Computed values

formula  space group  functional  remark  net spin moment [μ_B/atom]
In4Te3  Pnnm  r²SCAN  -  0.00
HfVO4  P2/c, no. 13  r2SCANh  the magnetic order is undecided  0.00
Ag2Al2Te3S  C2, no. 5  HSE06+D3  -  0.00
Mg5ZnN4  Pmmn, no. 59  r2SCANh  -  0.00